{"compound": "low-density amorphous InGaZnO4 (4.75 g/cm³)", "system": "O atom (bonded to 3 Ga; 1.71 Å from the defect) at interstitial H (charge +1; as a hydroxyl; nearest metals Ga at 2.3 Å, Ga at 2.6 Å, In at 2.7 Å, Ga at 2.9 Å and Ga at 3.1 Å)", "method": "r2SCAN meta-GGA", "remark": "such values missed their lab check; a learned potential made the glass; includes a lasting rearrangement of the glass", "quadrupole coupling C_Q of ¹⁷O [MHz]": 4.48, "field-gradient asymmetry η": 0.74}